Au6CdZrSe6 (space group R3) by PET-MAD-S 1.6 (machine-learned potential) → volume per atom 25.4 Å³/atom
GaAl2PAs2 (space group P3m1), at 3 GPa by PET-OMAD-S (machine-learned potential) → volume per atom 21.1 Å³/atom
Hf4AgCu (space group C2/m), -2% uniaxial strain along [001] by DFT-PBEsol → volume per atom 18.8 Å³/atom
GeBiSbTe4 (space group R3m) by rVV10 → volume per atom 32.7 Å³/atom
Sc3Al2N5 (space group I4/mmm) by PET-OMAD-S (machine-learned potential) → volume per atom 10.1 Å³/atom
NaBiSeTe (space group R3m) by DFT-PBEsol → volume per atom 29.2 Å³/atom
InGe (space group I-4m2) by DFT-PBEsol → volume per atom 21.9 Å³/atom
PtCuAl (space group Imm2) by DFT-PBE → volume per atom 13.9 Å³/atom